Calculated properties

## Cu4SbAs in P4mm, tetragonal, uniaxial [100] strain of +2%
LDA results
density of states within about 0.2 eV of the Fermi level: 0.320 states/eV per atom

## L11 PtCo
PBEsol results
density of states within about 0.2 eV of the Fermi level: 1.030 states/eV per atom
mean Fermi velocity: 4.003 10⁵ m/s
spin polarisation near the Fermi level: -64.30 %
largest spin moment on one atom: 1.848 μB
Drude plasma energy (mean over directions): 6.940 eV
Drude plasma energy (in the basal plane): 7.575 eV
measured: PtCo (CuAuI type, P4/mmm): ordered moment = 1.6 μB (for Co, atomically ordered)

## PbBi in P4/mmm, tetragonal, (110) biaxial strain, ε = -1%
SCAN results
density of states within about 0.2 eV of the Fermi level: 0.503 states/eV per atom
mean Fermi velocity: 11.29 10⁵ m/s

## PdNiGeSi in P21/m
PBE results
density of states within about 0.2 eV of the Fermi level: 0.364 states/eV per atom

## hcp Ag
LDA results
density of states within about 0.2 eV of the Fermi level: 0.286 states/eV per atom
mean Fermi velocity: 12.40 10⁵ m/s

## TiFeO3 in R3c, rhombohedral, (0001) biaxial strain, ε = +2.25%
PBEsol results
remark: doubtful
density of states within about 0.2 eV of the Fermi level: 0.423 states/eV per atom
spin polarisation near the Fermi level: -100 %

## Hf2TiNb2N5 in R3m, rhombohedral
r²SCAN results
remark: doubtful
density of states within about 0.2 eV of the Fermi level: 0.340 states/eV per atom

## siderite (FeCO3), (11-20) biaxial strain, ε = +2%
r²SCAN results
density of states within about 0.2 eV of the Fermi level: 0.839 states/eV per atom
spin polarisation near the Fermi level: -100 %
largest spin moment on one atom: 3.675 μB
measured: unstrained FeCO3 (calcite type, R-3c): ordered moment = 5 μB (for Fe, neutron diffraction)

## Cu2Cd2N in P4/mmm
AM05 results
remark: doubtful: it relaxed to a cell whose proportions differ from the given one's by over 8%
density of states within about 0.2 eV of the Fermi level: 0.349 states/eV per atom

## WMoP3Bi in Cm, monoclinic
WC results
density of states within about 0.2 eV of the Fermi level: 0.203 states/eV per atom

## Ti2NiSi6 in Immm
r²SCAN results
density of states within about 0.2 eV of the Fermi level: 0.519 states/eV per atom

## Nb3V2N5 in Amm2, orthorhombic, (100) biaxial strain, ε = +1%
PBEsol results
density of states within about 0.2 eV of the Fermi level: 0.159 states/eV per atom
energy relative to the unstrained cell: 4.481 meV/atom
mean in-plane stress, positive in tension: 7.481 GPa

## L12 Mg3Sn
MS2 results
density of states within about 0.2 eV of the Fermi level: 0.394 states/eV per atom

## TiNb2N3 in P-3m1, trigonal
MS2 results
density of states within about 0.2 eV of the Fermi level: 0.433 states/eV per atom

## Na2Ti2Sb2O in I4/mmm, tetragonal
LDA results
density of states within about 0.2 eV of the Fermi level: 0.578 states/eV per atom
largest spin moment on one atom: 0.000 μB

## NbMoN2 in P-6m2, hexagonal, at a pressure of 2.5 GPa
PBEsol results
density of states within about 0.2 eV of the Fermi level: 0.433 states/eV per atom
mean Fermi velocity: 5.028 10⁵ m/s

## Cd3PBi in Cmme, orthorhombic
PBE results
remark: doubtful
density of states within about 0.2 eV of the Fermi level: 0.329 states/eV per atom

## TaNb in P4/nmm, tetragonal, -3% biaxial strain parallel to (001), zero out-of-plane strain
PBEsol results
density of states within about 0.2 eV of the Fermi level: 1.356 states/eV per atom

## Ni3Al2Sb2 in Cm, +1.2% shear strain between [001] and [010]
r²SCAN results
density of states within about 0.2 eV of the Fermi level: 0.399 states/eV per atom

## YAu2Cd in Fm-3m, cubic
MS2 results
density of states within about 0.2 eV of the Fermi level: 0.506 states/eV per atom
mean Fermi velocity: 7.607 10⁵ m/s

## GeSi3C3Sn in P3m1, trigonal, at a pressure of 12 GPa
GFN1-xTB (tight binding) results
density of states within about 0.2 eV of the Fermi level: 0.133 states/eV per atom

## TiW in P21/m, monoclinic, (001) biaxial strain, ε = +1%
PBEsol results
density of states within about 0.2 eV of the Fermi level: 1.170 states/eV per atom
mean Fermi velocity: 3.336 10⁵ m/s
energy relative to the unstrained cell: 2.524 meV/atom
mean in-plane stress, positive in tension: 2.612 GPa

## Pd2GeIn in C222, at 5 GPa
SCAN results
density of states within about 0.2 eV of the Fermi level: 0.458 states/eV per atom
mean Fermi velocity: 6.105 10⁵ m/s

## NiSbTe4 in P2/m, monoclinic, (010) biaxial strain, ε = -0.8%
PBEsol results
density of states within about 0.2 eV of the Fermi level: 0.597 states/eV per atom